1. melilite-type V₂CoK₂O₇: r2SCAN+U shear modulus 19 GPa, Young's modulus 49 GPa
2. MgNaN [R3m, #160]: r2SCAN+rVV10 shear modulus 39 GPa, Young's modulus 96 GPa
3. CsRb5BaSi8O20 [Pc]: DFT-r2SCAN shear modulus 18 GPa, Young's modulus 46 GPa
4. IrCo₄Fe [P4/mmm, #123]: DFT-r2SCAN shear modulus 110 GPa, Young's modulus 282 GPa
5. NaGeVO₅ [P2₁/c, #14]: r2SCAN+rVV10 shear modulus 45 GPa, Young's modulus 113 GPa
6. GaAl3Sb4 [I-42m]: r2SCAN+rVV10 shear modulus 33 GPa, Young's modulus 83 GPa
7. SnZnTl₂Te₄ [I4̄2m, #121]: r2SCAN+rVV10 shear modulus 16 GPa, Young's modulus 41 GPa
8. SnInCo₄Mn₂ [R3̄m, #166]: DFT-r2SCAN shear modulus 83 GPa, Young's modulus 209 GPa
9. NbScCa₂O₆ [P2₁/c, #14]: DFT-r2SCAN shear modulus 96 GPa, Young's modulus 241 GPa
10. BeHf₂Si [Amm2, #38]: DFT-r2SCAN shear modulus 109 GPa, Young's modulus 262 GPa
11. Al₃Ta₃Ti [P6̄m2, #187]: DFT-r2SCAN shear modulus 97 GPa, Young's modulus 243 GPa
12. PtPdMgBaO₆ [P3̄1m, #162]: DFT-r2SCAN shear modulus 35 GPa, Young's modulus 94 GPa
13. MgNaRbCl₄ [Pnma, #62]: DFT-r2SCAN shear modulus 5 GPa, Young's modulus 13 GPa
14. Hf₃MgS₆ [I4₁/amd, #141]: r2SCAN+rVV10 shear modulus 25 GPa, Young's modulus 66 GPa
15. ordered ScAuSn₀.₅Si₀.₅ [R3m, #160]: DFT-r2SCAN shear modulus 50 GPa, Young's modulus 130 GPa
16. L21 SnZrRu₂: r2SCAN+rVV10 shear modulus 118 GPa, Young's modulus 300 GPa
17. InSiS₃ [P3̄1m, #162]: r2SCAN+rVV10 shear modulus 20 GPa, Young's modulus 51 GPa
18. PbCoNb [F4̄3m, #216]: DFT-r2SCAN shear modulus 68 GPa, Young's modulus 177 GPa
19. CdLaPO [P4/nmm, #129]: DFT-r2SCAN shear modulus 37 GPa, Young's modulus 96 GPa
20. ThMgDy₃S₇ [Cm, #8]: DFT-PBEsol shear modulus 38 GPa, Young's modulus 100 GPa
21. Ti₅B₆ [Cmmm, #65]: DFT-r2SCAN shear modulus 217.8 GPa, Young's modulus 495 GPa
22. Ni₄BaO₈ [P3̄m1, #164]: r2SCAN+U shear modulus 43 GPa, Young's modulus 112 GPa
23. Cd₃Hg₃CsGeAs₃Se₁₂ [R3, #146]: r2SCAN+rVV10 shear modulus 11 GPa, Young's modulus 30 GPa
24. Ba5Pd4Cu4 [Immm]: r2SCAN+rVV10 shear modulus 19 GPa, Young's modulus 50 GPa